First-principles data

Calculations on Ba2Au6Ga (#164) with DFT (r2SCAN) yield a reflectance (450 nm) of 55 %, a reflectance (550 nm) of 59 %, a reflectance (633 nm) of 56 % and a reflectance (650 nm) of 56 %.
With DFT (r2SCAN), we obtain for Ca2ScZn3 (#65) a reflectance (450 nm) of 51 %, a reflectance (550 nm) of 46 %, a reflectance (633 nm) of 51 % and a reflectance (650 nm) of 52 %.
With DFT (r2SCAN), we obtain for Pt5InTe (#123) a reflectance (450 nm) of 55 %, a reflectance (550 nm) of 67 %, a reflectance (633 nm) of 66 % and a reflectance (650 nm) of 66 %.
Calculations on Nb2Ru3Al (Cmmm) with DFT (r2SCAN) yield a reflectance (450 nm) of 58 %, a reflectance (550 nm) of 56 %, a reflectance (633 nm) of 52 % and a reflectance (650 nm) of 52 %.
With DFT (r2SCAN), we obtain for LaNi5Si2 (#71) a reflectance (450 nm) of 48 %, a reflectance (550 nm) of 55 %, a reflectance (633 nm) of 61 % and a reflectance (650 nm) of 62 %.
With DFT (r2SCAN), we obtain for Sc2Ni4ZnGa3 (#115) a reflectance (450 nm) of 52 %, a reflectance (550 nm) of 49 %, a reflectance (633 nm) of 54 % and a reflectance (650 nm) of 55 %.
Calculations on Sc2NbRu3 (#65) with DFT (r2SCAN) yield a reflectance (450 nm) of 53 %, a reflectance (550 nm) of 53 %, a reflectance (633 nm) of 54 % and a reflectance (650 nm) of 55 %.
With DFT (r2SCAN), we obtain for Sr2NiPtN (P4/mmm) a reflectance (450 nm) of 50 %, a reflectance (550 nm) of 49 %, a reflectance (633 nm) of 46 % and a reflectance (650 nm) of 46 %.
With DFT (r2SCAN), we obtain for KHg (#2) a reflectance (450 nm) of 9 %, a reflectance (550 nm) of 51 %, a reflectance (633 nm) of 63 % and a reflectance (650 nm) of 64 %.
With DFT (r2SCAN), we obtain for Fe2NiAl (#71) a reflectance (450 nm) of 48 %, a reflectance (550 nm) of 51 %, a reflectance (633 nm) of 58 % and a reflectance (650 nm) of 59 %.
Calculations on La3Ag4Si2 (#12) with DFT (r2SCAN) yield a reflectance (450 nm) of 46 %, a reflectance (550 nm) of 47 %, a reflectance (633 nm) of 52 % and a reflectance (650 nm) of 53 %.
Calculations on Sc4TeSe3 (Pmmm) with DFT (r2SCAN) yield a reflectance (450 nm) of 11 %, a reflectance (550 nm) of 29 %, a reflectance (633 nm) of 54 % and a reflectance (650 nm) of 57 %.